Simulation summary

Crystal & Case & Theory & Remark & Adiabatic ionization potential [eV] \\
\hline
gaseous GaMe & name: methylgallium & PBE0-D3(BJ)//ωB97X-D3(BJ) & not checked against measurements & 7.72 \\
gaseous CoCl(NHMe2) & name: chloro(dimethylamine)cobalt & ωB97M-V//ωB97X-D3(BJ) & not checked against measurements & 7.13 \\